Calculated properties

Task: estimate the DFT-r2SCAN result for Ag2 Al1 Zr1 in Fm-3m, cubic.
Answer: reflectance (λ = 450 nm) 43 %, reflectance (λ = 550 nm) 40 %, reflectance (λ = 633 nm) 48 % and reflectance (λ = 650 nm) 49 %

Task: estimate the DFT-r2SCAN result for Al1 In5 La1 in P4/mmm, tetragonal.
Answer: reflectance (λ = 450 nm) 62 %, reflectance (λ = 550 nm) 67 %, reflectance (λ = 633 nm) 72 % and reflectance (λ = 650 nm) 73 %

Q: What does DFT-r2SCAN give for Be1 Ce2 Ir3 in R-3m, rhombohedral?
A: The reflectance (λ = 450 nm) is 56 %, the reflectance (λ = 550 nm) is 58 %, the reflectance (λ = 633 nm) is 59 % and the reflectance (λ = 650 nm) is 60 %.

Task: estimate the DFT-r2SCAN result for Ca2HfPt4Ge3 in P-4m2.
Answer: reflectance (λ = 450 nm) 46 %, reflectance (λ = 550 nm) 45 %, reflectance (λ = 633 nm) 41 % and reflectance (λ = 650 nm) 41 %

Task: estimate the r2SCAN+rVV10 result for LiYbBi in Pnma.
Answer: reflectance (λ = 450 nm) 43 %, reflectance (λ = 550 nm) 39 %, reflectance (λ = 633 nm) 35 % and reflectance (λ = 650 nm) 34 %

Task: estimate the DFT-r2SCAN result for Cu6 Ga1 Y2 in P-3m1, trigonal.
Answer: reflectance (λ = 450 nm) 53 %, reflectance (λ = 550 nm) 66 %, reflectance (λ = 633 nm) 73 % and reflectance (λ = 650 nm) 74 %

Task: estimate the DFT-r2SCAN result for PrAgAl2 in R-3m.
Answer: reflectance (λ = 450 nm) 56 %, reflectance (λ = 550 nm) 55 %, reflectance (λ = 633 nm) 53 % and reflectance (λ = 650 nm) 53 %

Task: estimate the DFT-r2SCAN result for Pt2 Rh1 Sb1 in Cmmm, orthorhombic.
Answer: reflectance (λ = 450 nm) 60 %, reflectance (λ = 550 nm) 62 %, reflectance (λ = 633 nm) 59 % and reflectance (λ = 650 nm) 59 %

Task: estimate the r2SCAN+rVV10 result for Bi2 Pd1 Sn6 in P-62m, hexagonal.
Answer: reflectance (λ = 450 nm) 75 %, reflectance (λ = 550 nm) 76 %, reflectance (λ = 633 nm) 77 % and reflectance (λ = 650 nm) 76 %

Task: estimate the DFT-r2SCAN result for Ca1 In3 in P63/mmc, hexagonal.
Answer: reflectance (λ = 450 nm) 73 %, reflectance (λ = 550 nm) 79 %, reflectance (λ = 633 nm) 81 % and reflectance (λ = 650 nm) 81 %

Task: estimate the DFT-r2SCAN result for In5 Nb1 Sc6 in Cmmm, orthorhombic.
Answer: reflectance (λ = 450 nm) 50 %, reflectance (λ = 550 nm) 52 %, reflectance (λ = 633 nm) 54 % and reflectance (λ = 650 nm) 55 %

Q: What does DFT-r2SCAN give for Lu1 Os2 Si2 in I4/mmm, tetragonal?
A: The reflectance (λ = 450 nm) is 35 %, the reflectance (λ = 550 nm) is 36 %, the reflectance (λ = 633 nm) is 41 % and the reflectance (λ = 650 nm) is 45 %.